Simulation summary

crystal	space group	case	observed	functional	result
elpasolite (dipotassium sodium aluminum hexafluoride)	-	-	-	DD-r2SCANH	calculated energy band gap 13.70 eV
orthorhombic Sb2Se2S	Pnma	-	-	r2SCAN+rVV10	mass density 5.34 g cm⁻³; formation energy with respect to competing phases 6 meV per atom; cohesive energy 3.11 eV atom⁻¹
Gd3Ga5O12	Ia-3d	-	density 7.1 g/cm³	r2SCAN meta-GGA	mass density 7.10 g cm⁻³; formation energy with respect to competing phases -44 meV per atom; cohesive energy 5.79 eV atom⁻¹
rhombohedral TiWC2	R-3m	-	-	r2SCAN meta-GGA	shear modulus G 230 GPa; Young modulus 557 GPa
cubic Ru3SnB	Pm-3m	-	-	DFT (PBE)	mass density 10.21 g cm⁻³; formation energy with respect to competing phases 137 meV per atom; cohesive energy 5.98 eV atom⁻¹; Fermi-level density of states 1.20 per eV per atom
cubic VMn2Zn	Fm-3m	-	-	DFT (PBEsol)	net magnetic moment μ 0.73 μ_B/atom
tetragonal Cs2CaCl4	I4/mmm	-	-	r2SCAN meta-GGA	optical dielectric constant calculated with r2SCAN 2.51
vacancy-ordered double perovskite cesium hexabromohafnate	-	-	formation enthalpy -1793 kJ/mol, or -2.065 eV/atom (298 K)	r2SCAN+rVV10	formation energy -1.93 eV atom⁻¹
orthorhombic Ni2TaTe2	Pnma	-	-	DFT (PBE)	formation energy -0.28 eV atom⁻¹
Sc3Co4Al	I4/mmm	-	-	r2SCAN meta-GGA	formation energy with respect to competing phases 30 meV per atom; Fermi-level density of states 0.29 per eV per atom
orthorhombic Na3Fe2O4	C2221	-	-	r2SCAN meta-GGA	mass density 3.49 g cm⁻³; formation energy with respect to competing phases 96 meV per atom; cohesive energy 4.22 eV atom⁻¹
rhombohedral HoThSe2	R-3m	-	-	r2SCAN meta-GGA	volume 24.7 Å3/atom
Mg3CrS4	Pm-3m	-	-	r2SCAN meta-GGA	maximum local magnetic moment 3.59 μ_B; saturation magnetic polarisation J_s 0.34 T; magnitude of the spin polarization at the Fermi level 100 %; energy by which FM order is favored over the best competing order 97 meV per magnetic atom
rhombohedral TiNbGaC	R-3m	-	-	r2SCAN meta-GGA	shear modulus G 90.2 GPa; Young modulus 229 GPa
Au3NbTe4	P-43m	-	-	an optimally tuned hybrid (PBE-based, with a spin-orbit correction)	min. direct gap minus E_g (optimally tuned hybrid DFT) 0.27 eV
cubic Rb2AuRhCl6	Fm-3m	-	-	r2SCAN meta-GGA	net magnetic moment μ 0.00 μ_B/atom
tetragonal Lu3O4I	P4/mmm	-	-	HSE06 hybrid DFT	formation energy -3.18 eV atom⁻¹
tetragonal Gd2Pd2In	P4/mbm	-	-	r2SCAN meta-GGA	mass density 9.50 g cm⁻³; formation energy with respect to competing phases -15 meV per atom; cohesive energy 4.60 eV atom⁻¹; Fermi-level density of states 0.51 per eV per atom
orthorhombic KTaS3	Cmc21	-	-	r2SCAN+rVV10	volume 26.7 Å3/atom
HfAuAl	R3m	-	-	r2SCAN meta-GGA	net magnetic moment μ 0.00 μ_B/atom
monoclinic GdLuO3	Cm	-	-	r2SCAN meta-GGA	formation energy -3.77 eV atom⁻¹
NbMnH	P4/nmm	-	-	r2SCAN meta-GGA	mass density 6.83 g cm⁻³; formation energy with respect to competing phases 97 meV per atom; cohesive energy 4.09 eV atom⁻¹; Fermi-level density of states 0.36 per eV per atom
Li9SbAs2	P-3m1	-	-	HSE06 hybrid DFT	formation energy -0.75 eV atom⁻¹
orthorhombic URe2	-	-	-	DFT (PBE)	maximum local magnetic moment 0.32 μ_B; saturation magnetic polarisation J_s 0.07 T; magnitude of the spin polarization at the Fermi level 14 %; energy by which FM order is favored over the best competing order 2 meV per magnetic atom
rhombohedral NiGeSi2	R-3m	-	-	DFT (PBE)	mass density 4.65 g cm⁻³; formation energy with respect to competing phases 72 meV per atom; cohesive energy 4.59 eV atom⁻¹; Fermi-level density of states 0.22 per eV per atom
rhombohedral CdCr2O7	R-3c	-	-	r2SCAN+U	formation energy -1.59 eV atom⁻¹
tetragonal Mn3RuC	P-4m2	-	-	r2SCAN meta-GGA	formation energy 0.03 eV atom⁻¹
tetragonal RbAgCdSe2	I-4m2	-	-	r2SCAN+rVV10	net magnetic moment μ 0.00 μ_B/atom
hexagonal Cs2Pt (caesium platinide)	P63/mmc	non-spin-polarized	-	DFT (PBE)	volume 40.3 Å3/atom
cubic Os2TaIn	Fm-3m	-	-	r2SCAN meta-GGA	net magnetic moment μ 0.00 μ_B/atom
Pb2GaNbO6	Cm	-	-	r2SCAN+rVV10	formation energy -2.10 eV atom⁻¹
tetragonal Li3NiMn2F12	I41md	-	-	HSE06 hybrid DFT	calculated energy band gap 2.74 eV